Simulation summary

interstitial La in H-free amorphous SiOC at 9% C, defect charge +1, ensemble average over cells | r2SCAN (remark: the glass is a bond-switching model; a saddle is unconfirmed; charge or spin leaves the guest in some cells) | QTAIM charge of La at the transition state of migration: 1.97 e | saddle-point strain energy of the amorphous network during migration: 5.65 eV
β-Si3N4, Si_N–Hf_Si pair, charge -2, spin 1/2, on the N site with 3 Si at a mean 1.74 Å, about C1 symmetry, nucleus: Si with 4 N at 1.70 to 1.75 Å, 5.11 Å from the atom with the most spin | DD-PBE0 on HSE06 geometries | Voronoi spin population of the atom: 0.010 electrons